Relaxed structures from a DFT study of a Si dangling bond (backed by two Si and one O) near the interface of SiO2 on Si(001)

They can include metastable forms and reference structures, such as a clean host or a free molecule. Learned potentials proposed many of the starting structures, and made any amorphous part.

A reaction's end (H8NO86Si166, net moment 1 μB), relaxed in HSE06:
261
Lattice="12.1738 0 0 0 12.1738 0 -0.3008 0.1299 29.8115" pbc="T T T"
O 0.969 8.329 0.029
O 5.979 6.081 0.128
Si 9.368 11.258 0.135
O 3.816 1.374 0.247
Si 2.462 8.954 0.42
O 10.43 10.11 0.512
Si 2.264 0.921 0.566
Si 4.489 5.559 0.644
Si 5.293 1.913 0.719
Si 7.463 6.626 0.698
Si 11.728 7.684 0.653
Si 7.126 10.568 0.654
Si 11.906 3.91 0.761
Si 9.561 3.293 0.924
O 9.869 0.325 1.022
Si 2.325 10.98 1.702
Si 3.52 7.342 1.833
Si 6.116 0.075 1.946
Si 10.913 9.435 1.946
Si 1.117 2.434 1.968
Si 12.102 5.873 2
Si 7.206 8.594 1.956
Si 4.822 3.739 2.073
Si 8.415 4.974 2.058
Si 9.66 1.4 2.238
Si 0.521 10.415 3.182
Si 4.176 11.556 3.159
Si 2.922 3.142 3.322
Si 1.769 6.642 3.268
Si 5.324 8.01 3.252
Si 9.043 9.092 3.347
Si 6.64 4.284 3.419
Si 10.251 5.559 3.401
Si 7.805 0.687 3.45
Si 11.585 1.78 3.46
Si 3.547 1.22 4.564
Si 5.991 6.179 4.646
Si 1.129 8.547 4.552
Si 4.75 9.802 4.639
Si 10.877 3.678 4.695
Si 2.366 4.917 4.726
Si 8.442 10.96 4.68
Si -0.048 12.108 4.732
Si 7.202 2.483 4.795
Si 9.655 7.344 4.773
Si 1.782 0.608 6.017
Si 5.33 1.832 6.021
Si 0.521 4.305 6.044
Si 4.202 5.527 6.039
Si 11.526 7.971 6.025
Si 2.929 9.154 5.979
Si 6.593 10.365 6.016
Si 9.065 3.072 6.077
Si 7.8 6.734 6.06
Si 10.261 11.556 6.05
Si 9.666 1.228 7.394
Si 1.141 2.454 7.359
Si 4.775 3.674 7.376
Si 8.429 4.901 7.407
Si -0.072 6.132 7.388
Si 3.565 7.349 7.376
Si 7.204 8.556 7.407
Si 10.88 9.756 7.417
Si 2.356 10.965 7.379
Si 5.981 12.193 7.375
Si 7.819 0.634 8.724
Si 11.493 1.856 8.73
Si 2.952 3.077 8.726
Si 6.601 4.267 8.746
Si 10.27 5.519 8.738
Si 1.753 6.721 8.744
Si 4.168 11.572 8.743
Si 5.387 7.93 8.758
Si 9.042 9.145 8.763
Si 0.529 10.394 8.753
Si -0.08 0.055 10.105
Si 3.55 1.248 10.079
Si 7.228 2.453 10.099
Si 10.895 3.688 10.089
Si 2.373 4.891 10.101
Si 5.988 6.085 10.118
Si 9.639 7.305 10.117
Si 1.12 8.545 10.081
Si 4.781 9.757 10.098
Si 8.431 10.996 10.089
Si 5.381 1.847 11.424
Si 9.06 3.093 11.442
Si 11.475 7.926 11.443
Si 2.948 9.129 11.422
Si 6.602 10.387 11.439
Si 10.254 11.628 11.44
Si 1.737 0.662 11.47
Si 0.564 4.269 11.453
Si 4.178 5.479 11.505
Si 7.817 6.682 11.481
Si 10.827 9.769 12.747
Si 2.33 10.954 12.739
Si 9.668 1.294 12.808
Si -0.032 6.096 12.784
Si 3.537 7.333 12.823
Si 7.191 8.546 12.765
Si 5.969 12.215 12.787
Si 1.171 2.483 12.882
Si 4.815 3.624 12.851
Si 8.454 4.864 12.875
Si 7.795 0.719 14.105
Si 10.356 5.494 14.148
Si 5.372 7.971 14.131
Si 8.986 9.208 14.098
Si 0.506 10.316 14.056
Si 4.125 11.552 14.107
Si 11.482 1.889 14.207
Si 6.612 4.244 14.242
Si 1.746 6.681 14.215
Si 3.039 3.009 14.273
Si 9.726 7.392 15.366
Si 8.352 11.069 15.425
Si -0.106 12.129 15.391
Si 5.981 6.163 15.466
Si 1.071 8.53 15.509
Si 4.768 9.775 15.509
Si 3.561 1.096 15.606
Si 10.906 3.711 15.62
Si 2.497 4.888 15.587
Si 7.284 2.187 15.929
Si 7.942 6.666 16.608
H 8.267 1.264 16.706
Si 6.403 10.935 16.747
Si 10.281 11.418 16.695
Si 1.758 0.084 16.783
Si 11.271 8.418 16.808
Si 2.836 9.343 16.785
Si 8.881 3.664 16.913
Si 0.672 4.308 16.915
Si 5.476 1.013 16.995
Si 4.31 5.565 16.991
O 8.317 5.173 17.15
O 10.733 9.906 17.112
O 2.319 10.806 17.29
O 0.393 5.744 17.62
H 4.796 4.339 17.689
O 7.855 7.739 17.83
N 10.104 0.248 18.046
O 3.09 8.415 18.125
O 1.248 0.731 18.195
O 1.042 3.31 18.151
O 6.823 10.208 18.172
O 11.379 7.852 18.336
H 9.222 0.368 18.514
O 9.199 3.216 18.452
Si 4.157 7.295 18.631
H 10.879 0.363 18.679
Si 11.731 6.375 18.844
Si 7.017 8.723 18.785
O 5.555 8.058 18.939
Si 1.569 2.067 19.029
O 10.381 5.538 19.062
Si 4.578 1.305 19.208
O 3.175 2.161 19.241
Si 9.67 4.215 19.636
O 4.285 11.998 19.834
O 3.726 6.723 20.112
O 5.612 2.092 20.179
O 0.458 6.401 20.164
O 7.83 8.861 20.171
O 0.754 1.967 20.427
O 10.758 3.432 20.498
O 8.419 4.689 20.506
H 2.098 10.996 20.646
O 6.074 5.744 20.816
O 7.983 1.462 21.094
H 2.402 8.038 21.108
Si 3.433 11.386 21.093
O 10.571 0.894 21.156
Si 11.526 2.216 21.19
O 8.716 11.157 21.166
Si 4.693 6.364 21.382
Si 6.527 2.019 21.507
Si 8.11 9.702 21.522
Si 7.251 4.933 21.56
Si 9.099 0.453 21.687
Si 0.551 6.984 21.661
O 4.187 10.105 21.724
O 1.722 8.084 21.783
O 6.695 3.512 22.097
O 11.324 7.67 22.052
O 3.326 0.357 22.234
O 5.027 7.702 22.209
O 3.991 5.237 22.296
O 6.708 9.805 22.303
O 9.177 9.01 22.493
O 5.841 1.078 22.641
O 0.79 5.709 22.625
Si 5.225 9.254 22.605
O 11.776 2.667 22.72
O 7.733 5.811 22.831
Si 4.322 1.144 23.224
O 3.889 2.692 23.176
O 9.953 4.568 23.212
Si 10.377 8.236 23.214
O 9.027 0.562 23.297
Si 3.87 4.243 23.566
Si 11.003 3.525 23.855
Si 8.946 5.642 23.885
O 9.729 7.033 24.089
Si 1.081 5.331 24.158
O 11.254 9.155 24.222
O 4.999 9.421 24.206
O 2.453 4.517 24.272
O 11.299 0.248 24.482
Si 9.856 0.952 24.619
O 4.238 0.469 24.7
O -0.088 4.354 24.717
O 5.039 4.532 24.652
O 10.12 2.535 24.77
O 1.158 6.685 25.015
O 1.696 11.999 24.981
O 4.797 7.058 25.167
O 8.424 5.109 25.306
Si 5.434 8.509 25.475
O 7.056 8.499 25.636
Si 0.221 12.155 25.624
Si 11.172 9.371 25.834
Si 3.083 12.284 25.777
O 9.072 0.463 25.918
Si 4.944 5.61 25.856
O 9.587 9.412 26.119
O -0.25 10.743 26.296
Si 1.129 7.378 26.469
O 2.262 8.529 26.515
O 0.316 1.304 26.594
O 11.871 8.13 26.62
Si 8.073 9.267 26.643
O 6.282 5.725 26.738
O 3.306 11.012 26.741
O 2.907 1.397 26.751
Si 7.754 5.07 26.766
O 3.685 5.211 26.763
O 7.47 10.759 26.827
O 4.812 8.99 26.893
O 7.461 3.552 27.212
Si 8.289 12.101 27.203
Si 3.318 9.489 27.27
Si 1.557 1.925 27.48
O 1.747 3.545 27.636
O 1.399 6.201 27.567
O 7.283 1.038 27.778
Si 2.484 5 27.81
O 8.715 5.881 27.79
O 8.166 8.477 28.046
Si 7.287 2.515 28.429
O 9.327 11.727 28.381
Si 8.734 7.159 28.815
O 1.277 1.213 28.907
O 3.009 9.394 28.856
H -0.173 4.273 29.162
H 6.041 10.482 29.223
O 5.893 2.593 29.262
O 3.168 5.175 29.27
O 10.261 7.429 29.346
O 8.554 2.811 29.378
